According to r2SCAN shifted to the HSE06 gap, perovskite HoScO3 has an index of refraction for a-polarized light (589 nm) of 2.04, a RI at 589 nm (along b) of 1.99 and a refractive index n in the crystallographic c direction at λ = 589 nm of 2.04. At the r2SCAN+rVV10 level, Cm2AsSe [R-3m] shows a DFT+SOC formation energy of -1.806 eV/atom and a DOS(EF) (with SOC) of 0.41 per eV per atom.